Calculated properties

1. 4H-SiC, substitutional rhodium impurity at the silicon site, 4H polytype, charge 0, spin 1/2, on the hexagonal site of Si, about Cs symmetry, nucleus: C with 3 Si at 1.84 to 1.85 Å and 1 Rh at 2.06 Å, 2.06 Å from the atom with the most spin: PBEsol on HSE06 geometries ¹³C isotropic hyperfine parameter a$_{iso}$ 34.5 MHz, dipolar part of the ¹³C hyperfine interaction, (A∥ − A$_{iso}$)/2 14.9 MHz, net unpaired spin inside the atomic Voronoi polyhedron 0.169 electrons
2. C [Fd-3m], beryllium at a substitutional site, charge 0, spin 1, about Cs symmetry, nucleus: C with 3 C at 1.49 to 1.52 Å and 1 Be at 1.64 Å, 2.74 Å from the atom with the most spin: r2SCAN on HSE06 geometries (remark: in a test radical the isotropic part was over 25% off the all-electron value) ¹³C isotropic hyperfine parameter a$_{iso}$ 18.1 MHz, dipolar part of the ¹³C hyperfine interaction, (A∥ − A$_{iso}$)/2 8.86 MHz